r²SCAN gives NbV3Co4Si4 (Pm) a mean distance from the Nb site to its 11 nearest neighbours of 2.685 Å.